First-principles data

trigonal Ag1 Cu4 In4 Pt3 (P3m1) (on the lattice of Ni3AgCu4In4) was studied in PBEsol, where its mean NN distance equals 2.589 Å and its mean radius of the first coordination shell around the platinum site equals 2.842 Å.
Within r²SCAN, In7AlAs2Sb6 (Pm) (on the lattice of Ga7AlAs2Sb6) is found to have a mean NN distance of 2.584 Å and a mean bond length between the In site and its 4 nearest neighbours of 2.667 Å.
trigonal Ge4 Ni2 Ru5 (P3m1) (on the lattice of Co5Ni2Ge4) was studied in r²SCAN, where its mean NN distance equals 2.376 Å and its mean radius of the first coordination shell around the ruthenium site equals 2.578 Å.
tetragonal Cs1 P1 Sr1 (P4/nmm) (on the lattice of CsCaP) was studied in HSE06, where its mean NN distance equals 3.144 Å and its mean bond length between the Sr site and its 4 nearest neighbours equals 2.995 Å.
hexagonal Ni6 Zn1 Zr1 (P-6m2) (on the lattice of TiNi6Zn) was studied in PBEsol, where its mean NN distance equals 2.444 Å and its mean bond length between the Zr site and its 12 nearest neighbours equals 2.529 Å.
monoclinic Co1 Ir1 Ti8 (P21/m) (+0.75% shear strain between [001] and [100]) was studied in r²SCAN, where its mean NN distance equals 2.618 Å, its smallest first-neighbour distance of cobalt equals 2.561 Å and its distance from Co to its farthest first-shell neighbor equals 2.596 Å.
YGe2 (I41/amd) (on the lattice of YSi2) was studied in r²SCAN, where its mean NN distance equals 2.589 Å and its mean bond length between the Ge site and its 3 nearest neighbours equals 2.362 Å.
Within HSE06, monoclinic Cd1 Mg2 Se4 Sn1 (C2/m) (+1.5% biaxial strain in the (010) plane, other dimensions held) is found to have a mean NN distance of 2.807 Å, a smallest first-neighbour distance of selenium of 2.758 Å and a distance from Se to its farthest first-shell neighbor of 2.989 Å.
Within PBEsol, orthorhombic Al6 Eu2 Mg1 Zn1 (C222) (+3% biaxial strain in the (100) plane, other dimensions held) is found to have a mean NN distance of 2.773 Å, a smallest first-neighbour distance of zinc of 2.638 Å and a distance from Zn to its farthest first-shell neighbor of 2.638 Å.
monoclinic P4 S9 (P21/c) (+2% uniaxial strain along [100], other dimensions held) was studied in r2SCAN+D3(BJ), where its mean NN distance equals 2.016 Å, its smallest first-neighbour distance of sulfur equals 1.912 Å and its distance from S to its farthest first-shell neighbor equals 2.117 Å.
tetragonal As1 W1 (P4/nmm) (on the lattice of WSi) was studied in r²SCAN, where its mean NN distance equals 2.492 Å and its mean bond length between the As site and its 14 nearest neighbours equals 2.802 Å.
Within HSE06, Ba3Sn2O7 (Cmmm) (-2.4% biaxial strain in the (100) plane, other dimensions held) is found to have a mean NN distance of 2.228 Å, a smallest first-neighbour distance of barium of 2.790 Å and a distance from Ba to its farthest first-shell neighbor of 2.926 Å.